DFT results

With RPBE//r2SCAN+rVV10, we obtain for the etch step (*Si)2(*SiH)SiH + F2(g) → (*Si)2SiHF + *SiHF (F2 breaking the Si-Si dimer bond) on Si(100) 2×1 with both atoms of every dimer bearing one H (1.18 nm² cell) (remark: not checked against measurements) a reaction energy from the separated reactants to the product of -6.94 eV and a product energy relative to the isolated reactants, at the most favourable site found of -6.98 eV.
Calculations on the reaction Sc (adatom) + Ga (top layer) → Sc (top layer) + Ga (adatom) (an adatom's exchange into the top layer) on clean GaN (10-10) (1.32 nm² cell) with rev-vdW-DF2//r2SCAN+rVV10 (remark: not checked against measurements) yield an activation energy of 0.39 eV and an Ea,rev of 1.95 eV.
Calculations on a Zn atom (bonded to 4 O; 3.95 Å from the defect) at an O vacancy holding two H (charge 0; as two H on metals; the missing O was bonded to 2 In and 2 Ga; nearest metals Ga at 1.7 Å, Ga at 2.2 Å, In at 2.4 Å, In at 2.4 Å and Zn at 3.6 Å) in amorphous In-Ga-Zn oxide (In:Ga:Zn = 4:2:3) with HSE06 on r2SCAN geometries (remark: such values missed their lab check; a learned potential made the glass) yield a ⁶⁷Zn NMR quadrupolar coupling parameter C_Q of 26.4 MHz.
With r2SCAN on r2SCAN+rVV10 geometries, we obtain for an Al atom (bonded to H and N, and to 2 Ni of the surface) of intact adsorbed AlH3(NMe3) on NiAl(110) (clean surface) (coverage 1.08 per nm²) an atoms-in-molecules (AIM) charge on Al in the ground state of 2.15 e, a Q_Bader of Al (final state, incl. core-hole charge) of 1.36 e and a number of electrons gained by the adsorbate on core-hole formation from Bader analysis, which overestimates the charge transfer of 1.53.
Calculations on a Si self-interstitial (Si_i) in tetragonal Mo5Si3 (I4/mcm) (Si-Si dumbbell on Si's site, oriented about ⟨001⟩) with PBEsol + dilute-defect thermodynamics (remark: not checked against measurements) yield an effective defect formation energy E_f,eff from the local Arrhenius slope of concentration at 300 °C, stoichiometric compound of 4.74 eV, an E_f^eff (300 °C, 0.2 at.% excess Mo) of 5.57 eV and an E_f^eff (300 °C, 0.2 at.% excess Si) of 3.88 eV.
With HSE06//r2SCAN+rVV10, we obtain for HCl/a-InGaZnO4 (coverage 7.7 nm⁻², clean starting surface) (1.16 nm² cell) (remark: a rebuilt layer, which a real surface needn't reach; one patch of a glass that a learned potential made) a valence band maximum of the slab's upper half relative to vacuum of -8.35 eV and a LUMO energy of the top half of the slab with respect to the vacuum level of -4.06 eV.
With r2SCAN-D4//ωB97X-D3(BJ), we obtain for the gas-phase dissociation n-C4H10 → C2H5 + C2H5 (parent molecule: butane) (remark: not checked against measurements) a bond dissociation energy (BDE) at 0 K of 3.28 eV.
With rev-vdW-DF2//r2SCAN+rVV10, we obtain for the reaction HCl(g) → HCl(surface, split or whole) on AlN(10-10) slab with 4.3 HCl per nm² adsorbed on its originally bare surface (0.93 nm² cell) (remark: not checked against measurements) a mean ΔE_rxn from zero up to this coverage of -3.32 eV and a ΔEr averaged over the coverage interval starting at 3.2 nm⁻² and ending at this coverage of -3.40 eV.